{"compound": "BaCaZnP2", "space_group": "Cmc21", "system": "C_P defect, Wyckoff site 4a, x = 0, y = 0.16, z = 0.55", "method": "DD-RSH-CAM", "acceptor level (0/-) above E_v [eV]": 0.60, "acceptor level (0/-) below E_c [eV]": 0.67}
{"compound": "SrMgSbF", "space_group": "P4/nmm", "system": "Sb_F defect", "method": "HSE06", "remark": "further charges may be stable", "transition level (2+/0) above E_v [eV]": 0.66, "transition level (2+/0) below E_c [eV]": 1.03, "acceptor level (0/-) above E_v [eV]": 1.56, "acceptor level (0/-) below E_c [eV]": 0.12}